formula; space group; theory; average interband dielectric loss factor ε″ over the 800–2500 nm band
Ca2Ag6P5; #139; r²SCAN; 12